Compound & Case & Functional & Remark & Gallium-71 quadrupolar coupling C_Q [MHz] \\
\hline
amorphous InGaZnO4 (cooled at 270 K/ps) & Ga atom (bonded to 5 O at 1.89 to 2.09 Å), defect-free, quenched sample 4 & HSE06 on r2SCAN geometries & such values missed their lab check; a learned potential made the glass & 16.6 \\